r²SCAN predicts that B₂GeMgO₆ in R3̄, no. 148 has an enthalpy of formation of -2.48 eV/atom.